DFT results

formula	space group	functional	result
CaGe3Se4	Pm	r2SCAN	stiffness coefficient c46 1.0 GPa
hexagonal Ag3 Al2 Mg1	P6₃/mmc	r2SCAN	electric field gradient (EFG) Vzz at magnesium nuclei -0.46 ×10²¹ V/m²; Mg quadrupolar asymmetry parameter ηQ 0.00; magnitude of CQ(Mg) 2.21 MHz; highest-frequency Mg NQR line 0.663 MHz; electric field gradient (EFG) Vzz at aluminum nuclei 1.85 ×10²¹ V/m²; Al quadrupolar asymmetry parameter ηQ 0.00
cubic Au1 Bi2	Pa3̄	r²SCAN+rVV10	mean Bader atomic volume of gold 25.4 Å3; mean Bader atomic volume of bismuth 29.0 Å3
orthorhombic Ga7 Sr1 Zn5	Imm2	r2SCAN	mean Bader atomic volume of strontium 18.3 Å3; mean Bader atomic volume of zinc 15.8 Å3; mean Bader atomic volume of gallium 18.8 Å3
K3Ga2(PO4)3	Pna21	HSE06	calculated band gap 5.77 eV
monoclinic H1 O8 Se2 Tl3	C2/m	r2SCAN	ΔHf -0.88 eV atom⁻¹
HoY2Ag3S6	C2/m	r²SCAN+rVV10	hole effective mass at 21° from [101̄] 0.55 m_0; effective mass of holes in the plane normal to that direction 0.72 m_0
rhombohedral Cs3 Np3 S8 Sn1	R3̄m	r²SCAN+rVV10	abs(m_spin) on Np (SOC) 3.21 μB